Simulation summary

L12 FeNi₃ (space group Pm3̄m, no. 221) / DFT (PBEsol) / formation energy: -0.08 eV/atom
CuLiO₂ (space group R3̄m, no. 166) / MACE-MPA-0 (machine-learned potential) (remark: not the ground state) / formation energy: -1.15 eV/atom
ordered Ga₀.₂₅Al₀.₇₅N (space group Pmc2₁, no. 26), ordering with Pmc21 symmetry, 33% of pairs unlike / DFT (PBE) / formation energy: -1.17 eV/atom
ordered CdS₀.₅Se₀.₅ (space group R3̄m, no. 166) / MACE-MPA-0 (machine-learned potential) / formation energy: -0.49 eV/atom
MoRe₃ (space group P6̄m2, no. 187) / SCAN (remark: doubtful: it includes the strain energy of another functional's geometry) / formation energy: 0.15 eV/atom
Na2TaNbO6 (space group R3) / DFT (PBE) (remark: doubtful: it includes the strain energy of another functional's geometry) / formation energy: -2.57 eV/atom
CuTaS3 (space group Amm2) / DFT (PBE) (remark: doubtful: it includes the strain energy of another functional's geometry) / formation energy: -0.41 eV/atom
BiGeSb₃Te₇ (space group P3m1, no. 156) / rVV10 / formation energy: -0.14 eV/atom
CdMg₂O₄Zn (space group Cm, no. 8) / DFT (PBEsol) (remark: doubtful: it includes the strain energy of another functional's geometry) / formation energy: -1.95 eV/atom
B₃Ga₂InSb₆ (space group P3m1, no. 156) / PET-OMAD-S (machine-learned potential) (remark: doubtful: it includes the strain energy of another functional's geometry) / formation energy: 0.31 eV/atom
Bi₂Sn₂Te₅ (space group R3m, no. 160) / DFT (PBE) (remark: doubtful: it includes the strain energy of another functional's geometry) / formation energy: -0.24 eV/atom
Ag₃InO₂ (space group Cmme, no. 67) / DFT (PBE) (remark: doubtful: it includes the strain energy of another functional's geometry) / formation energy: -0.20 eV/atom